According to DFT-PBEsol, Mn diffusion along the Σ3 (111)[1-10] symmetric tilt grain boundary in bcc Mo (remark: the same calculation in r2SCAN missed its lab check) has an E(substitutional Mn) − E(most stable Mn state there) of 0.00 eV, an energy of substitutional Mn paired with an Mo-site vacancy, relative to the lowest-energy Mn state there of 0.87 eV and a relative energy of the Mn interstitial or interstitialcy, referenced to the most stable Mn state there of 0.08 eV.